Calculated properties

Compound  Case  Theory  d_In-C of the breaking bond, before rupture [angstrom]
otherwise clean InP(110) surface  reaction In(CH3)2* → InCH3* + CH3(g) (desorption of a radical) at a surface P atom, surface cell area 1.47 nm²  r²SCAN+rVV10  2.17